When the rock-salt YAs(100) surface [Fm-3m] is calculated with r²SCAN+rVV10, the surface energy is 0.90 J/m2.